DFT results

Crystal, Symmetry, System, Method, Calculated bandgap [eV]
Ba₃PCl₃, Pm3̄m, same cell size and shape as Sr₃PCl₃, SCAN0, 1.94